DFT results

r²SCAN+rVV10 predicts that MoO3-II (P21/m) has a stiffness coefficient c46 of 2.3 GPa.

r²SCAN predicts that LaScMgIn (No. 216) has a CIELAB lightness of 79, an a* (CIELAB colour) of 5, a b* of 0.00 and a chroma C* of 5.